Compound & Case & Functional & Remark & ΔΔE_ads vs. clean surface (positive = weaker binding) [eV] \\
\hline
OH adsorbed on a (321) molybdenum surface already carrying 1.8 acetylacetonate groups per square nanometer & 1.67 nm² cell, acac: acetylacetonate & optB88-vdW//rev-vdW-DF2 & the same calculation in rev-vdW-DF2 missed its lab check on clean surfaces; the layer has a lower arrangement that the search missed; the clean surface's cell may differ in width & 0.01 \\
NO adsorbed on Ru(0001) precovered with 3.1 Me-amd per nm² & 1.59 nm² cell, Me-amd: N,N'-dimethylacetamidinate & optB88-vdW//rev-vdW-DF2 & the same calculation in rev-vdW-DF2 missed its lab check on clean surfaces; the layer rearranges into a higher form than its reference, and a lower one may exist; the clean surface's cell may differ in width & -0.17 \\
Rh(Me-amd)(CO)2 adsorbed on Rh(111) precovered with 15.9 Zn per nm² & 1.57 nm² cell, Me-amd: N,N'-dimethylacetamidinate & RPBE//rev-vdW-DF2 & the same calculation in rev-vdW-DF2 missed its lab check on clean surfaces; a ligand is bound by another atom than usual & 1.50 \\